Computed values

Within RPBE ΔSCF on r2SCAN+rVV10 geometries, a surface Co atom (bonded to 9 Co, and to Cl and Mo of the adsorbate; 0.3 Å above the adsorbate-free surface's top heavy atom) beside the adsorbed product of the step MoO2Cl* → MoO2* + Cl* (earlier: MoO2Cl2 dissociates at its bond to Cl) on clean (0001) surface of cobalt (surface coverage 1.19 nm⁻²) (remark: its lab check passed, but had no case like this; the product may have lower forms; about the mean of a spin-split line) is found to have a core-level Co 2p3/2 binding-energy shift (relative to the substrate's own line) of -0.20 eV.
Within PBEsol ΔSCF on r2SCAN+rVV10 geometries, a surface Co atom (bonded to 7 Si, and to Cl of the adsorbate; 0.5 Å below the adsorbate-free surface's top heavy atom) beside reacted SiH3Cl (split into SiH3 (on Co and Si) and Cl (on Co and Si)) on CoSi2(111) without adsorbates, its outer trilayer consisting of one Co plane between two Si planes (surface coverage 0.91 nm⁻²) (remark: its lab check passed, but had no case like this; other products may be lower) is found to have a core-level Co 2p3/2 binding-energy shift (relative to the substrate's own line) of -0.29 eV.